Calculated properties

With PBE+D3, we obtain for anti-Ruddlesden-Popper Sr4P2O [I4/mmm] (+4.5% biaxial strain in the (001) plane) a hole mass (harmonic mean over directions) of 0.447 m_e, an energy relative to the unstrained cell of 34.38 meV/atom and a mean in-plane stress, positive in tension of 4.192 GPa.
With LDA, we obtain for PbSnO2 [P4/nmm, tetragonal] a hole mass (harmonic mean over directions) of 1.748 m_e.
With LDA, we obtain for ordered Sc0.5In0.5N [C2/m, monoclinic] (remark: doubtful) a hole mass (harmonic mean over directions) of 0.585 m_e.
With PBE, we obtain for ZrGe2SiO8 [C2, monoclinic] (remark: doubtful) a hole mass (harmonic mean over directions) of 4.667 m_e.
With LDA, we obtain for KLaHf2O6 [I-42m, tetragonal] a hole mass (harmonic mean over directions) of 1.250 m_e.
Calculations on ordered CuGa0.5Al0.5O2 [P-3m1, trigonal] with PBE (remark: doubtful) yield a hole mass (harmonic mean over directions) of 4.103 m_e.
Calculations on Hf4Se7Te [Cm] with optB88-vdW yield a hole mass (harmonic mean over directions) of 0.250 m_e.
Calculations on CaGeCS [Pmm2, orthorhombic] with PBEsol (remark: doubtful: the gap is so narrow that the bands may be inverted) yield a hole mass (harmonic mean over directions) of 1.633 m_e.